## amorphous Ga-Zn oxide (Ga:Zn = 1:2), Zn atom (with a share of the trapped electrons; neighbours O at 1.94, 2.00 and 2.21 Å; nearest metal Zn at 2.48 Å; 2.31 Å from the defect) at interstitial H (charge -1; as a hydroxyl; nearest metals Zn at 2.3 Å, Zn at 2.4 Å, Zn at 2.6 Å, Zn at 2.7 Å and Ga at 3.0 Å)
LAK on r2SCAN geometries results
remark: such values missed their lab check; a learned potential made the glass; metals trap two of the electrons, and in HSE06 such forms are almost never as stable as charge +1; includes a lasting rearrangement of the glass
quadrupole coupling C_Q of ⁶⁷Zn: 24.4 MHz
field-gradient asymmetry η: 0.53

## amorphous In-Zn-O with In:Zn = 1:5, Zn atom (bonded to 4 O; to 5 O without the defect; 2.22 Å from the defect) at an O vacancy (charge +2; the missing O was bonded to 1 In and 3 Zn; nearest metals Zn at 2.0 Å, Zn at 2.2 Å, Zn at 2.5 Å, In at 2.6 Å and In at 3.3 Å)
r2SCAN meta-GGA results
remark: such values missed their lab check; a learned potential made the glass
quadrupole coupling C_Q of ⁶⁷Zn: 40.2 MHz
field-gradient asymmetry η: 0.48

## amorphous Ga-Zn-O with Ga:Zn = 1:5, Zn atom (bonded to 3 O; to 4 O without the defect; 3.58 Å from the defect) at an O vacancy holding one H (charge -1; as H on metal; the missing O was bonded to 1 Ga and 3 Zn; nearest metals Zn at 1.6 Å, Zn at 2.2 Å, Zn at 2.2 Å, Ga at 2.3 Å and Zn at 3.3 Å)
LAK on r2SCAN geometries results
remark: such values missed their lab check; a learned potential made the glass; it may ionize in a larger cell; metals trap two of the electrons, and in HSE06 such forms are almost never as stable as charge +1
quadrupole coupling C_Q of ⁶⁷Zn: 19.3 MHz

## amorphous In-Zn-O with In:Zn = 1:2, Zn atom (bonded to 5 O; to 4 O without the defect; 2.80 Å from the defect) at an O vacancy (charge +2; the missing O was bonded to 2 In and 2 Zn; nearest metals In at 2.4 Å, In at 2.4 Å, Zn at 2.5 Å, Zn at 2.5 Å and Zn at 2.8 Å)
r2SCAN meta-GGA results
remark: such values missed their lab check; a learned potential made the glass; includes a lasting rearrangement of the glass
quadrupole coupling C_Q of ⁶⁷Zn: -19.2 MHz
field-gradient asymmetry η: 0.25

## a-InGaZnO (In:Ga:Zn = 2:1:3), Zn atom (bonded to 4 O; to 5 O without the defect; 2.37 Å from the defect) at an O vacancy (charge 0; the missing O was bonded to 2 In and 1 Zn; nearest metals In at 1.7 Å, In at 2.2 Å, Zn at 2.4 Å, In at 3.0 Å and In at 3.1 Å)
HSE06 on r2SCAN geometries results
remark: such values missed their lab check; a learned potential made the glass; the sign means little, as η is near 1
quadrupole coupling C_Q of ⁶⁷Zn: 37.6 MHz